At the r2SCAN meta-GGA level, YScZn<sub>4</sub> (space group P6/mmm) shows an absorption cross section per particle volume (C<sub>abs</sub>/V) for a small sphere immersed in water, 400 to 700 nm of 26 μm²/μm³ and an absorption cross section per particle volume (C<sub>abs</sub>/V) for a small sphere immersed in water, 700 to 1350 nm of 6.3 μm²/μm³.
According to r²SCAN+rVV10, C<sub>13</sub>H<sub>11</sub>NSSe (space group P-1) has an elastic stiffness constant C<sub>44</sub> of 15.3 GPa, an elastic stiffness constant C<sub>55</sub> of 6.0 GPa, an elastic stiffness constant C<sub>66</sub> of 6.5 GPa, an elastic stiffness constant C<sub>14</sub> of 3.2 GPa, an elastic stiffness constant C<sub>15</sub> of 0.4 GPa and an elastic stiffness constant C<sub>16</sub> of -0.6 GPa.